Simulation summary

Mg₄PbTe₃Se₂ (#12)
functional: PBEsol
calculated density: 5.601 g/cm3
average distance from each atom to its closest neighbor: 2.837 Å
unit-cell edge length a: 13.80 Å
unit-cell parameter b: 4.132 Å
c-axis length: 10.17 Å
conventional unit-cell parameter β: 120.2 deg